At the r2SCAN+rVV10 level, trigonal Pb5Bi2Te8 in P-3m1, no. 164 shows a nearest neighbours (Bi–Te) of 3.08 Å and a nearest neighbours (Pb–Te) of 3.23 Å.

According to r2SCAN+U+rVV10, NaFeBr4 in P-42c has a nearest neighbours (Fe–Br) of 2.36 Å and a nearest neighbours (Na–Br) of 2.79 Å.

At the r²SCAN level, hexagonal Ti4SiC2S in P-6m2, no. 187 shows a nearest neighbours (Ti–C) of 2.14 Å, a nearest neighbours (Ti–S) of 2.48 Å and a nearest neighbours (Ti–Si) of 2.69 Å.

According to r²SCAN, Ag3SiP7 in P21/m has a nearest neighbours (P–P) of 2.18 Å, a nearest neighbours (Si–P) of 2.37 Å and a nearest neighbours (Ag–P) of 2.48 Å.

At the r²SCAN level, tetragonal Cs3(SeO4)F in I4/mcm, no. 140 shows a nearest neighbours (Se–O) of 1.65 Å and a nearest neighbours (Cs–F) of 2.95 Å.

At the r²SCAN level, cubic Ba2RuNbO6 in Fm-3m, no. 225 shows a nearest neighbours (Nb–O) of 2.00 Å, a nearest neighbours (Ru–O) of 2.05 Å and a nearest neighbours (Ba–O) of 2.86 Å.

According to r2SCAN+U+rVV10, triclinic Tl3WI2Br6 in P-1, no. 2 has a nearest neighbours (W–Br) of 2.53 Å, a nearest neighbours (Tl–I) of 3.05 Å and a nearest neighbours (Tl–Br) of 3.10 Å.

According to r²SCAN, triclinic Y3MgCo in P-1, no. 2 has a nearest neighbours (Co–Co) of 2.30 Å, a nearest neighbours (Y–Co) of 2.71 Å and a nearest neighbours (Mg–Mg) of 2.91 Å.

At the r²SCAN level, Na4ZnU3N8 in R-3m shows a nearest neighbours (U–N) of 2.17 Å, a nearest neighbours (Zn–N) of 2.37 Å and a nearest neighbours (Na–N) of 2.52 Å.

At the r2SCAN+U+rVV10 level, monoclinic NaMg2MnBr8 in P2/m, no. 10 shows a nearest neighbours (Mn–Br) of 2.50 Å, a nearest neighbours (Mg–Br) of 2.63 Å and a nearest neighbours (Na–Br) of 2.78 Å.

According to r²SCAN, tetragonal Ca2Pt4Ge3Si in P-4m2, no. 115 has a nearest neighbours (Pt–Ge) of 2.47 Å, a nearest neighbours (Pt–Si) of 2.47 Å and a nearest neighbours (Ca–Ge) of 3.25 Å.

At the r²SCAN level, LaScCu10 in Pmmm shows a nearest neighbours (Cu–Cu) of 2.43 Å, a nearest neighbours (Sc–Cu) of 2.75 Å and a nearest neighbours (La–Cu) of 2.95 Å.